Computed values

According to r2SCAN molecular dynamics, the recoil ejection of H2O from the surface of initially bare amorphous InGaZnO4, then modified (added HCl: 6.0 per nm²) (kick along the outward normal to the group H2O as a whole, which has 1 O-Ga bond to the surface and whose O lies 1.87 Å below the highest atom, 1.16 nm² cell at 0 K, one trajectory after a recoil of 2.936 eV) (remark: may be off, as the trajectory didn't conserve energy well; a learned potential made the glass) has a change in H2O height from 0 to 10.3 fs of 0.55 angstrom, a change in H2O height from 0 to 20.8 fs of 1.00 angstrom, a change in H2O height from 0 to 35.8 fs of 1.50 angstrom, a change in H2O height from 0 to 55.3 fs of 2.00 angstrom, a change in H2O height from 0 to 80.8 fs of 2.51 angstrom and a change in H2O height from 0 to 110.8 fs of 3.02 angstrom.